Calculated properties

Crystal & Space group & System & Theory & Remark & Result \\
\hline
Ga4Al2N3P3 & R3 & - & LDA & - & calculated gap between filled and empty levels 0.000 eV \\
BaLa$_2$RuO$_6$ & R$\bar{3}$, No. 148 & - & HSE06 & - & calculated gap between filled and empty levels 2.131 eV; largest spin moment on one atom 1.629 μB \\
ordered In$_{0.25}$Ga$_{0.75}$N & Pmm2, No. 25 & neutral nitrogen vacancy defect ($\mathrm{Vac_{N}}$) (next to 2 Ga and 2 In), 32-atom cell & v2-sregTM & - & calculated gap between filled and empty levels 0.000 eV \\
scheelite-type gadolinium orthovanadate & - & chlorine at the oxygen position ($\mathrm{Cl_{O}}$), 1 in 16 & HSE12 & - & calculated gap between filled and empty levels 3.437 eV; net spin moment of the cell 29 μB; largest spin moment on one atom 6.950 μB \\
Al$_6$Ge$_5$ & R$\bar{3}$c, No. 167 & palladium at the aluminum position ($\mathrm{Pd_{Al}}$), 1 in 24 & MS1 & - & calculated gap between filled and empty levels 0.000 eV \\
ZnGa$_2$SnO$_6$ & P$\bar{3}$m1, No. 164 & - & PBEsol & - & calculated gap between filled and empty levels 0.000 eV \\
SC16 GaAs & Pa-3 & - & LDA & - & calculated gap between filled and empty levels 0.000 eV \\
Ag3PS4 & Pmn21 & Zr substituting for Ag (site 1 of 2), 1 in 12 & r²SCAN+rVV10 & - & calculated gap between filled and empty levels 0.319 eV \\
ordered Si$_{0.5}$Ge$_{0.25}$Sn$_{0.25}$ & Ama2, No. 40 & neutral silicon vacancy defect ($\mathrm{Vac_{Si}}$) (next to 1 Ge and 3 Si), 32-atom cell & PBEsol & - & calculated gap between filled and empty levels 0.000 eV \\
NaZr$_2$VF$_{11}$ & C2/m, No. 12 & chlorine at the fluorine position ($\mathrm{Cl_{F}}$) (site 4 of 5), 1 in 22 & LC-ωPBE & - & calculated gap between filled and empty levels 8.800 eV; net spin moment of the cell 6 μB; largest spin moment on one atom 2.448 μB \\
K3VO8 & I-42m & Ti substituting for V, 1 in 4 & DD-PBE0 & - & calculated gap between filled and empty levels 1.852 eV; net spin moment of the cell 1 μB; largest spin moment on one atom 0.136 μB \\
Ta3VN4 & P-6m2 & neutral V vacancy, 32-atom cell & PBEsol & doubtful: the moment doesn't fit the electron count, so bands are partly filled on this k-mesh & calculated gap between filled and empty levels 0.000 eV \\
BaCu$_4$Se$_3$ & Cmcm, No. 63 & bismuth at the selenium position ($\mathrm{Bi_{Se}}$) (6-fold site), 1 in 12 & N12 & - & calculated gap between filled and empty levels 0.000 eV \\
In$_2$BAs$_3$ & P3m1, No. 156 & gallium at the indium position ($\mathrm{Ga_{In}}$) (site 4 of 4), 1 in 16 & r²SCAN & - & calculated gap between filled and empty levels 0.000 eV \\
Ga$_7$AlTe$_4$Se$_4$ & P3m1, No. 156 & lead at the gallium position ($\mathrm{Pb_{Ga}}$) (site 5 of 7), 1 in 21 & CAM-B3LYP & - & calculated gap between filled and empty levels 1.126 eV; largest spin moment on one atom 0.160 μB \\
Sb3Te2S & P-3m1 & Bi substituting for Sb (site 2 of 3), 1 in 18 & HSE06+D3(BJ) & - & calculated gap between filled and empty levels 0.062 eV \\
In$_3$Al$_3$As$_2$Sb$_4$ & Cm, No. 8 & tellurium at the antimony position ($\mathrm{Te_{Sb}}$) (site 4 of 4), 6.25% Te & N12 & - & calculated gap between filled and empty levels 0.000 eV \\
Ge$_2$Sb$_4$SeTe$_7$ & Pm, No. 6 & - & LDA & - & calculated gap between filled and empty levels 0.159 eV \\
In$_2$GaBP$_4$ & Pm, No. 6 & neutral lithium interstitial defect ($\mathrm{Li_{i}}$), 32-atom cell & RS-DDH & doubtful: the k-mesh, or the interpolation on it, may be too coarse & calculated gap between filled and empty levels 0.124 eV \\
VH4O2Cl2 & C2/m & neutral Cl interstitial, 45-atom cell & LC-ωPBE & not the ground state & calculated gap between filled and empty levels 5.677 eV; net spin moment of the cell 14 μB; largest spin moment on one atom 2.389 μB \\
In3N2P & R3 & - & HSE06 & - & calculated gap between filled and empty levels 0.062 eV \\
In$_5$GaP$_4$Sb$_2$ & Cm, No. 8 & magnesium at the indium position ($\mathrm{Mg_{In}}$) (site 2 of 5), 1 in 15 & r²SCAN & - & calculated gap between filled and empty levels 0.000 eV \\
Sn$_5$Ge$_8$C & Cm, No. 8 & lead at the tin position ($\mathrm{Pb_{Sn}}$) (site 5 of 5), 1 in 15 & AM05 & - & calculated gap between filled and empty levels 0.000 eV \\
MgLa$_2$VO$_6$ & R$\bar{3}$, No. 148 & neutral oxygen vacancy defect ($\mathrm{Va_{O}}$), 30-atom cell & HISS & - & calculated gap between filled and empty levels 0.892 eV; net spin moment of the cell 5 μB; largest spin moment on one atom 1.590 μB \\
SnGe$_7$Se$_3$Te$_5$ & Pm, No. 6 & phosphorus at the tellurium position ($\mathrm{P_{Te}}$) (site 2 of 5), 1 in 10 & r²SCAN & - & calculated gap between filled and empty levels 0.000 eV \\
Mg$_2$CdZnO$_4$ & P$\bar{4}$m2, No. 115 & neutral zinc vacancy defect ($\mathrm{Vac_{Zn}}$), 32-atom cell & TM & - & calculated gap between filled and empty levels 0.410 eV \\
BaSrW$_2$O$_8$ & I$\bar{4}$m2, No. 119 & neutral oxygen vacancy defect ($\mathrm{Vac_{O}}$) (site 1 of 2), 36-atom cell & PBEsol & - & calculated gap between filled and empty levels 2.055 eV \\
YSc$_2$N$_3$ & Pmmn, No. 59 & aluminum at the scandium position ($\mathrm{Al_{Sc}}$) (site 1 of 2), 1 in 8 & PBEsol & - & calculated gap between filled and empty levels 0.031 eV \\
YFe$_4$P$_{10}$Se$_2$ & Imm2, No. 44 & close pair & PBEsol & - & calculated gap between filled and empty levels 0.000 eV \\
ordered Cs$_{0.2}$Rb$_{0.8}$I & Immm, No. 71 & tellurium at the iodine position ($\mathrm{Te_{I}}$) (site 1 of 3), 1 in 15 & DSH & - & calculated gap between filled and empty levels 3.264 eV; net spin moment of the cell 1 μB; largest spin moment on one atom 0.822 μB \\
InAlS2 & Ima2 & Ge substituting for Al, 1 in 8 & HSEsol & - & calculated gap between filled and empty levels 0.520 eV; net spin moment of the cell 0.999 μB; largest spin moment on one atom 0.182 μB \\
LiCaSb & Pnma, No. 62 & magnesium at the lithium position ($\mathrm{Mg_{Li}}$), 1 in 8 & HSE06 & - & calculated gap between filled and empty levels 0.000 eV \\